First-principles data

According to Boltzmann equation in r2SCAN+U, V2SiO4 (Pmma) (remark: without scattering by spins) has a κ_lat anisotropy ratio (max/min) at 300 K from BTE calculations using r2SCAN with a Hubbard U correction of 2.11, a minimum over directions of the lattice thermal conductivity κl at 300 K from Boltzmann transport using r2SCAN with a Hubbard U correction of 18.13 W/m·K and a mean phonon thermal conductivity κph at 300 K calculated using r2SCAN with a Hubbard U correction of 28.4 W/m·K. According to Boltzmann equation in r2SCAN+U, NiV₃O₈ (P1, #1) (remark: without scattering by spins) has a κ_lat anisotropy ratio (max/min) at 300 K from BTE calculations using r2SCAN with a Hubbard U correction of 1.29, a minimum over directions of the lattice thermal conductivity κl at 300 K from Boltzmann transport using r2SCAN with a Hubbard U correction of 4.26 W/m·K and a mean phonon thermal conductivity κph at 300 K calculated using r2SCAN with a Hubbard U correction of 4.80 W/m·K. At the Boltzmann equation in r2SCAN+U level, Cu₂ScO₄ (C2/c, #15) (remark: without scattering by spins) shows a κ_lat anisotropy ratio (max/min) at 300 K from BTE calculations using r2SCAN with a Hubbard U correction of 1.39, a minimum over directions of the lattice thermal conductivity κl at 300 K from Boltzmann transport using r2SCAN with a Hubbard U correction of 11.42 W/m·K and an average lattice thermal conductivity at 300 K from the Boltzmann transport equation with r2SCAN+U of 13.24 W/m·K. According to Boltzmann equation in r2SCAN+U, HfV2O6 (C2/m) (remark: without scattering by spins) has a κ_lat anisotropy ratio (max/min) at 300 K from BTE calculations using r2SCAN with a Hubbard U correction of 1.87, a minimum over directions of the lattice thermal conductivity κl at 300 K from Boltzmann transport using r2SCAN with a Hubbard U correction of 4.74 W/m·K and a mean phonon thermal conductivity κph at 300 K calculated using r2SCAN with a Hubbard U correction of 7.00 W/m·K.